compound  symmetry  functional  remark  energy relative to the composition-weighted average of Nb3Al and Nb3Sn in their Pm-3n forms [meV per atom]
Nb6AlSn  Pm-3  LAK  doubtful: the cell and its end members may not have kept one structure  11.13